{"formula": "SnGe₃STe₃", "sg": "Pm", "xc": "SevenNet-l3i5 (machine-learned potential)", "enthalpy of formation [eV per atom]": -0.16}
{"formula": "Cu₃BiS₄", "sg": "Pmn2₁", "xc": "PET-OMAD-S (machine-learned potential)", "enthalpy of formation [eV per atom]": -0.25}
{"formula": "Mn₂Hf₃S₈", "sg": "C2/m", "xc": "DFT-r2SCAN", "enthalpy of formation [eV per atom]": -1.58}
{"formula": "CsHg₂TlTe₂Se₂", "sg": "C2", "xc": "PBEsol+D3(BJ)", "enthalpy of formation [eV per atom]": -0.30}
{"formula": "Pd₄Ni₂Ge₂Si", "sg": "Amm2", "xc": "DFT-HSE06", "remark": "doubtful: it includes the strain energy of another functional's geometry", "enthalpy of formation [eV per atom]": -0.67}
{"formula": "HfZr3Se6", "sg": "R3", "xc": "DFT-PBEsol", "enthalpy of formation [eV per atom]": -1.37}
{"formula": "orthorhombic BaCu₂Se₂", "xc": "DFT-HSE06", "remark": "doubtful: it includes the strain energy of another functional's geometry", "enthalpy of formation [eV per atom]": -1.10}
{"formula": "Ti₂HfMoC₄", "sg": "C2/m", "xc": "mBEEF", "remark": "doubtful: it includes the strain energy of another functional's geometry", "enthalpy of formation [eV per atom]": -0.71}
{"formula": "GaSiO₃", "sg": "P-31m", "xc": "DFT-r2SCAN", "enthalpy of formation [eV per atom]": -2.49}
{"formula": "Sr₂Ga₃", "sg": "Cmcm", "xc": "AM05", "remark": "doubtful: it includes the strain energy of another functional's geometry", "enthalpy of formation [eV per atom]": -0.44}
{"formula": "TiMoSe₄", "sg": "C2/m", "xc": "rev-vdW-DF2", "remark": "doubtful: it includes the strain energy of another functional's geometry", "enthalpy of formation [eV per atom]": -0.77}
{"formula": "RbK₂OCl", "sg": "P4/mbm", "xc": "r²SCAN-L", "enthalpy of formation [eV per atom]": -1.50}
{"formula": "Ga2Se5", "sg": "C2/m", "xc": "DFT (LDA)", "enthalpy of formation [eV per atom]": -0.38}
{"formula": "SnCdHg₂Se₄", "sg": "I-42m", "xc": "DFT-HSE06", "enthalpy of formation [eV per atom]": -0.35}
{"formula": "MoRu₂Al", "sg": "P4/mmm", "xc": "DFT-HSE06", "remark": "doubtful: it includes the strain energy of another functional's geometry", "enthalpy of formation [eV per atom]": -0.47}
{"formula": "Pb₃STeSe", "sg": "C2/m", "xc": "vdW-DF-cx", "remark": "doubtful: it includes the strain energy of another functional's geometry", "enthalpy of formation [eV per atom]": -0.52}
{"formula": "Mg₄Zn₄TeSe₇", "sg": "Pm", "xc": "DFT-r2SCAN", "enthalpy of formation [eV per atom]": -1.11}
{"formula": "Pb₃CdS₂Se₂", "sg": "R-3m", "xc": "SCAN+rVV10", "remark": "doubtful: it includes the strain energy of another functional's geometry", "enthalpy of formation [eV per atom]": -0.59}
{"formula": "RbK₅AsBi", "sg": "P-6m2", "xc": "DFT-HSE06", "enthalpy of formation [eV per atom]": -0.36}
{"formula": "PbBi2Po4", "sg": "R-3m", "case": "sheet, 1 layer", "xc": "rVV10", "enthalpy of formation [eV per atom]": -0.08}
{"formula": "InAl₂B₂As₅", "sg": "Cm", "xc": "DFT-HSE06", "enthalpy of formation [eV per atom]": -0.17}
{"formula": "Hf₃ZrSeTe₇", "sg": "Cm", "xc": "r²SCAN+rVV10", "remark": "doubtful: it includes the strain energy of another functional's geometry", "enthalpy of formation [eV per atom]": -1.06}
{"formula": "MoCr₄", "sg": "I4/m", "xc": "PET-OMat-S (machine-learned potential)", "enthalpy of formation [eV per atom]": 0.06}
{"formula": "Al₅GaP₄As₂", "sg": "Cm", "xc": "DFT-PBEsol", "enthalpy of formation [eV per atom]": -0.50}